[HSE06] CaMg3Ge8O20 (#6): theoretical band gap = 4.7 eV
[r²SCAN] lanthanum copper oxide (LaCuO3) (#221), at p = 4 GPa: cell length a = 3.815 angstrom, crystal density = 7.488 g/cm3, average nearest-neighbor distance = 2.066 angstrom, shortest center-to-vertex distance in the Cu coordination polyhedron = 1.908 angstrom, first-shell Cu bond distance (max.) = 1.908 angstrom, volumetric strain = -1.965 %